DFT results

With r2SCAN+rVV10, we obtain for the band of the O-H stretch of hydrogen-bonded OH bonded to Si (the lower in wavenumber of 2 such; one mode per cell) at the reacting site after the step O-H* + RuCpEt(CO)2 → O-Ru(C5H5)(CO)2* + C2H6 on α-cristobalite SiO$_{2}$(101) slab bearing 4.9 single silanols (≡Si-OH) per square nanometer of surface (1.6 nm² cell) (remark: such values missed their lab check in r2SCAN+rVV10; the product may have lower forms) a harm. freq. of 3471 cm⁻¹ and a harmonic frequency with H replaced by D of 2531 cm⁻¹.